Crystal & Symmetry & System & Functional & Remark & Formation enthalpy [eV] \\
\hline
Mo$_{2}$TiSiC$_{4}$ & #156 & neutral V$_\text{Ti}$ center, relative to the pure elements, supercell of 32 atoms & DFT-HSE06 & doubtful: it includes the strain energy of another functional's geometry & 6.33 \\
SnGe$_{5}$ & #164 & neutral V$_\text{Sn}$ center, germanium-rich, 36 atoms/cell & WC & doubtful: it includes the strain energy of another functional's geometry & 0.21 \\